Crystal  Functional  Magnon speed by linear response [km/s]
K2NiF4-type La$_2$NiO$_4$  r2SCAN linear response  72.4